DFT results

We ran vdW-DF on Au3Pb in Pm-3m (remark: without LO-TO splitting) and found that its ω_max(Γ) is 106 cm^-1.
When In2AlP2As in I-4m2 is calculated with PET-OMAD-S (machine-learned potential), the Voigt–Reuss–Hill shear modulus is 30.66 GPa, the VRH Young's modulus is 79.68 GPa, the C11 is 115.3 GPa, the C12 is 31.71 GPa, the C13 is 52.54 GPa and the C33 is 92.04 GPa.